Calculated properties

When rock-salt calcium sulfide (No. 225) (at 3 GPa) is calculated with DFT (PBEsol), the harmonic mean of the directional hole effective masses is 0.457 mₑ, the G_H is 45.95 GPa, the E_VRH is 114.1 GPa, the elastic stiffness coefficient c11 is 169.4 GPa and the elastic stiffness coefficient c12 is 25.88 GPa.
We ran r²SCAN+rVV10 on GaB2N2P (No. 119) (on the lattice of AlB2N2P) and found that its harmonic mean of the directional hole effective masses is 0.339 mₑ.